DFT results

formula; case; theory; remark; result
α-cristobalite SiO2(101) surface with 4.9 single silanol groups per nm²; "C atom (in C9H24N3Zr; bonded to 3 H and C; one of 3 alike) of the adsorbed product of the step O-H* + Zr(NEtMe)4 → O-Zr(NEtMe)3* + HNEtMe, adsorption density 0.61 nm⁻²"; r2SCAN ΔSCF on r2SCAN+rVV10 geometries; "not checked against measurements; the product may have lower forms"; "core-level C 1s binding-energy shift (relative to C bonded to 3 H and C in gaseous Zr(NEtMe)4) -0.02 eV; initial-state part of the C 1s shift (relative to C bonded to 3 H and C in gaseous Zr(NEtMe)4) 0.47 eV; final-state (screening) part of the C 1s shift (relative to C bonded to 3 H and C in gaseous Zr(NEtMe)4) -0.49 eV"
rocksalt MgO/BeO (110) superlattice; 7 and 1 cation planes in turn, stress-free, space group Pm, pseudocubic axes a ≤ b; DFT-LDA; not checked against measurements; "lattice constant a 4.128 Å; lattice constant b 4.128 Å; lattice constant c 4.175 Å; volume per formula unit 17.79 Å³; largest deviation of a cell angle from 90° 0.7 degrees"
Nb at the Cu(111)/β-Si3N4(0001) coincidence interface; most favourable interstitial site, a single solute atom per 0.50 nm², 9:1 in-plane cell ratio, misoriented by 0°, Si3N4 strained -0.3%/-0.3%; r2SCAN meta-GGA; "not checked against measurements; an idealized interface, with no sites tried inside the Si3N4"; segregation energy from a substitutional site in bulk Cu (negative if bound) -0.16 eV
aqueous cleavage of the Si-Si bond of SiH2-SiH2 in the ring SiH2(SiH2)5 (a cluster model of amorphous silicon) by water; model with 3 extra explicit waters, reacting associatively in pure water; ωB97M-V/SMD//B3LYP-D4; this method missed its lab check; "Gibbs energy of the reactant complex relative to the separated reactants (25 °C) 21.4 kJ/mol; Gibbs energy of the first intermediate relative to the separated reactants (adduct, 25 °C) 117.1 kJ/mol; Gibbs energy of the second transition state relative to the separated reactants (Si-Si breaks, 25 °C) 130.2 kJ/mol; Gibbs energy of the second intermediate relative to the separated reactants (with the bond broken and a new group on the center, 25 °C) 109.8 kJ/mol; Gibbs energy of the product complex relative to the separated reactants (25 °C) -39.4 kJ/mol"
SiH2Br2 adsorbed on bare Cu(111); coverage 1.14 per nm², intact; r2SCAN+rVV10; at best metastable, as a reacted form is lower in r2SCAN+rVV10; "deformation energy of the surface 0.07 eV; deformation energy of the adsorbate 1.59 eV; interaction energy of the deformed adsorbate and surface -2.60 eV; nonlocal dispersion term of the adsorption energy -0.47 eV; zero-point energy change on adsorption -0.07 eV; highest harmonic wavenumber of the adsorbate 1468 cm-1"
amorphous In-Ga-Zn oxide (In:Ga:Zn = 1:1:4); O atom (bonded to 2 Ga and 2 Zn at 1.84 to 2.24 Å), defect-free, quenched sample 1; HSE06 on r2SCAN geometries; "such values missed their lab check; a learned potential made the glass"; quadrupole coupling C_Q of ¹⁷O 3.72 MHz
gaseous SiCl3(NMe2); name: trichloro(dimethylamino)silane; ωB97M-V without VV10//ωB97X-D3(BJ); not checked against measurements; mean static electronic polarizability 14.5 Å³
gas-phase reaction between Al(CH3)3 and SiCl2 yielding the insertion product Al(SiCl2CH3)(CH3)2; -; collision theory for hard spheres 5 Å across; "not checked against measurements; no saddle was found, and the real rate may be far lower; may be far slower at low pressure"; "log10 of an upper bound on the rate constant in cm³ molecule⁻¹ s⁻¹ (100 °C, high-pressure limit) -9.5; log10 of an upper bound on the rate constant in cm³ molecule⁻¹ s⁻¹ (200 °C, high-pressure limit) -9.4; log10 of an upper bound on the rate constant in cm³ molecule⁻¹ s⁻¹ (300 °C, high-pressure limit) -9.4; log10 of an upper bound on the rate constant in cm³ molecule⁻¹ s⁻¹ (400 °C, high-pressure limit) -9.3"
free-standing monolayer 1T-HfSe2 with two Se vacancies, one in each face and as close as they can be; 46-atom periodic supercell; r2SCAN+rVV10; the spin state depends on the k-mesh; "highest filled level relative to the vacuum -4.89 eV; lowest empty level relative to the vacuum -4.80 eV"
amorphous In-Zn oxide (In:Zn = 1:2); "O atom (bonded to 1 In and 3 Zn; 3.05 Å from the defect) at interstitial H (charge +1; as a hydroxyl; nearest metals Zn at 2.5 Å, Zn at 2.5 Å, In at 2.7 Å, In at 2.9 Å and Zn at 3.1 Å)"; HSE06 on r2SCAN geometries; "such values missed their lab check; a learned potential made the glass; includes a lasting rearrangement of the glass"; quadrupole coupling C_Q of ¹⁷O -2.62 MHz
amorphous InZnO_x (In/Zn = 1/3); "O atom (bonded to 4 Zn; 3.49 Å from the defect) at an O vacancy holding one H (charge +1; as H on metal; the missing O was bonded to 4 Zn; nearest metals Zn at 1.7 Å, Zn at 2.0 Å, Zn at 2.4 Å, Zn at 2.6 Å and Zn at 3.4 Å)"; HSE06 on r2SCAN geometries; "such values missed their lab check; a learned potential made the glass; includes a lasting rearrangement of the glass; the sign means little, as η is near 1"; quadrupole coupling C_Q of ¹⁷O -2.81 MHz
bcc-Mo(110)/W2N/bcc-Mo(110) with a roughly 10 Å melt-quenched W2N layer; mean over 3 small models, layers listed bottom up, close-packed rows aligned; r2SCAN + Landauer transport; "this method missed its lab check on sharp joins of pure metals; a learned potential made the glass; the film has reacted with the leads"; specific resistance 3.10 fΩ m²
gas-phase ion-pair formation e⁻ + BiMe3 → BiMe2⁺ + CH3⁻ + e⁻; -; CCSD(T)//ωB97X-D3(BJ); not checked against measurements; thermochemical threshold energy at 0 K 9.23 eV
wurtzite BeO; Zn-on-Be substitution (ZnBe), zero net charge; r2SCAN meta-GGA; -; "on-site force constant of Zn (softest direction) 19.6 eV/Å²; on-site force constant of Zn (intermediate direction) 20.2 eV/Å²; on-site force constant of Zn (stiffest direction) 20.2 eV/Å²"
amorphous oxide with a metal composition of In:Ga:Zn = 4:1:1; "O atom (of a hydroxyl; neighbours In at 2.12 Å (which has 6 O), In at 2.27 Å (4 O), In at 2.48 Å (6 O); H at 0.987 Å; 0.99 Å from the defect) at interstitial H (charge -1; as a hydroxyl; nearest metals In at 2.3 Å, Zn at 2.4 Å, In at 2.5 Å, Zn at 2.5 Å and In at 2.7 Å)"; LAK ΔSCF on r2SCAN geometries; "a learned potential made the glass; it may ionize in a larger cell; metals trap two of the electrons, and in HSE06 such forms are almost never as stable as charge +1; without the cell's charged background, about 0.2 eV higher per unit of positive charge"; core-level O 1s binding-energy shift (relative to its element's mean in the defect-free film) 0.80 eV
SiO2 on Si(001) under 1.5% biaxial tension; "O atom (bonded to 3 Si at 1.75 to 1.92 Å; 2.6 Å from the defect's centre; 1.6 Å into the Si from the interface) at interstitial H (charge +1; 0.4 Å into the amorphous SiO2 from the interface) in a stack"; PBEsol ΔSCF on HSE06 geometries; "atoms' shifts narrowly missed their lab check; one small model of the interface; includes a wider rearrangement of the stack; a final state kept from drawing electrons into an empty level; includes this model's interface dipole"; "core-level O 1s binding-energy shift (relative to the mean line inside the amorphous SiO2 without the defect) 0.25 eV; initial-state part of the O 1s shift (relative to the mean line inside the amorphous SiO2 without the defect) 2.15 eV; final-state (screening) part of the O 1s shift (relative to the mean line inside the amorphous SiO2 without the defect) -1.90 eV"